Calculated properties

1. rhombohedral Ti2Co4CdSn (space group R-3m): r2SCAN atomic volume 14 Å³ per atom
2. LiAs5O12 (space group P21/m): r2SCANh atomic volume 11 Å³ per atom